Simulation summary

[DFT-HSE06] Gd7TaV7O29(BO3) [Cm]: calculated energy gap = 3.75 eV
[r²SCAN+rVV10] Sr3AlN3 [P6_3/m]: modulus of rigidity (G) = 40 GPa, Young's modulus E = 100 GPa
[DFT-r2SCAN] AlSi3N [Cc]: calculated energy gap = 0.92 eV
[the study of adsorption in BEEF-vdW (on RPBE's structures)] Sm3Pd3Ga8 (001) [Immm]: standard deviation of the hydrogen adsorption energy over the BEEF-vdW ensemble = 0.07 eV
[r²SCAN+rVV10] BiCu2SbS4 [P2_1/c]: modulus of rigidity (G) = 29 GPa, Young's modulus E = 74 GPa
[DFT-r2SCAN] BaNb2O6 [C222_1]: net spin moment = 0.00 μB/atom
[DFT-r2SCAN] TaNbRe2 [Fm-3m], (331) surface: γ_surf = 3.52 J/m2
[r²SCAN+rVV10] Cu2BeSiTe4 [Pc]: atomic volume = 24.7 Å³/atom
[vdW-DF-cx] CaBi12BeTe21 [R3]: atomic volume = 33.3 Å³/atom
[r²SCAN+rVV10] GeSeS [P2_1/c]: crystal density = 3.95 g/cc, energy above the convex hull of competing phases = 7 meV/atom, energy of cohesion = 3.62 eV/atom; vs measured: GeSeS (β): density = 3.6 g/cm³ (after shock compression)
[r²SCAN+rVV10] KCa5Sb3 [P4/nmm]: atomic volume = 33.2 Å³/atom
[r²SCAN+rVV10] LiMgZnGaTe4 (103) [I-4]: γ_surf = 0.50 J/m2